First-principles data

[LDA] trigonal Te [P3221], at 1 GPa: softest optical mode frequency at q = 0 (negative if unstable) = 79.51 1/cm
[rigid-ion Morse (force field)] tetragonal O2Zr, (001) in-plane biaxial strain of -3.6% (remark: doubtful): softest optical mode frequency at q = 0 (negative if unstable) = 505.2 1/cm
[PBE] ordered InSb0.5As0.5 [P3m1, trigonal]: softest optical mode frequency at q = 0 (negative if unstable) = 27.99 1/cm
[PBEsol] LiNa2S3 [Amm2, orthorhombic]: softest optical mode frequency at q = 0 (negative if unstable) = -111.4 1/cm